| Compound | Symmetry | Functional | Theoretical energy gap [eV] |
|---|---|---|---|
| RhRu | I4₁/amd | HSE06 hybrid DFT | 0.00 |